formula, symmetry, functional, result
rhombohedral Ce₂Fe₃Ni, R3̄m, r2SCAN+rVV10, crystallographic density D_x 8.90 g/cm^3; formation energy ΔE_cp relative to the most competing phases 118 meV per atom; cohesion energy 4.74 eV/atom; total DOS at the Fermi energy 1.12 per eV per atom
orthorhombic Au₂RuMoO₆, Cmmm, r2SCAN, E_form -0.96 eV/atom